Simulation summary

Task: estimate the DFT-r2SCAN result for the (001) surface of rock-salt TiN in Fm-3m (6.3 Å film) (remark: doubtful: it includes the strain energy of another functional's geometry).
Answer: surface energy σ 1.4 J/m^2